compound	symmetry	system	functional	remark	result
monoclinic Sr3Ga2As4	C2/c, No. 15	Na_Sr (6-fold site), 1 in 12	r²SCAN	-	substitution energy 2.1 eV
Ru3Rh	P63/mmc	Cu substituting for Ru, 1 in 18	GGA-PBEsol	-	substitution energy 0.7 eV
La2Rh4AlGe3	P-4m2	neutral Ge vacancy (4-fold site), 30-atom cell	rev-vdW-DF2	-	density of states within about 0.4 eV of the Fermi level 0.524 states/eV per atom
rhombohedral cadmium cyanamide (CdCN2)	R-3m, No. 166	Ge_Cd, 1 in 16	HSE06	-	substitution energy 1.4 eV
BaAg2SiSTe3	P1	Sb substituting for S, 1 in 4	HSE06	-	theoretical widest gap near the Fermi level 0.654 eV; theoretical gap between filled and empty levels 0.000 eV
monoclinic WSnS2Te2	Cm, No. 8	As_Te (9-fold site), 1 in 12	r2SCAN+rVV10	doubtful: the cells may differ in a second way, such as a distortion that only some of them made, so their differences needn't come from the stated change	density of states within about 0.4 eV of the Fermi level 0.338 states/eV per atom
GaAlS3	Pnma	(010) surface, 5.3 Å film	HSE06	-	mean distance to the nearest neighbour 2.225 Å; distance between the film's outermost nuclei 5.581 Å; shortest distance between two atoms 2.173 Å
cubic Cs2MgFeC6N6	Fm-3m, No. 225	Ga_C, 1 in 12	r²SCAN	-	net spin moment of the cell 1 μB; largest spin moment on one atom 0.605 μB